Simulation summary

With PBEsol, we obtain for tetragonal Hf-Pd-Cd compound HfPd₆Cd (P4/mmm, tetragonal) (on the lattice of HfPd6In) a lowest optical phonon at the zone centre (negative if imaginary) of 94.20 cm⁻¹.
With LDA, we obtain for triclinic ScZn₂SbSO₅ (P1, triclinic) (remark: doubtful: it includes the strain energy of another functional's geometry) a formation energy of -1.98 eV per atom.